r2SCAN+rVV10 on rescaled r2SCAN geometries gives O trapped at a vacancy of W in WN in Pm-3m (remark: not checked against measurements; the lowest interstitial has a host atom off its site, which may take a high barrier to reach; in the undisturbed crystal it would dissolve less, bind to vacancies much more strongly and perhaps move faster) a log₁₀(N_vac/N_host) for a trapped O fraction of 0.5 at T = 100 °C of -32.5, a log₁₀(N_vac/N_host) for a trapped O fraction of 0.5 at T = 400 °C of -18.3 and a log₁₀(N_vac/N_host) for a trapped O fraction of 0.5 at T = 800 °C of -11.7.
DFT-r2SCAN predicts that O trapped at a vacancy of Nb in Nb4N3 in I4/mmm (the lowest of the inequivalent Nb sites) (remark: not checked against measurements; the lowest interstitial has a host atom off its site, which may take a high barrier to reach; in the undisturbed crystal it would dissolve less, bind to vacancies more strongly and perhaps move faster) has a log₁₀(N_vac/N_host) for a trapped O fraction of 0.5 at T = 100 °C of -19.1, a log₁₀(N_vac/N_host) for a trapped O fraction of 0.5 at T = 400 °C of -10.5 and a log₁₀(N_vac/N_host) for a trapped O fraction of 0.5 at T = 800 °C of -6.5.